DFT results

SrAl2ZrO6 (space group I-42m) by rigid-ion Morse (force field) → volume per atom 10.3 A^3/atom
B3 C1 Cr3 V1 (space group No. 38), +0.8% biaxial strain in the (001) plane by DFT-PBEsol → maximum distance from V to its first-shell neighbors 2.265 Å, (001) out-of-plane strain -0.477 %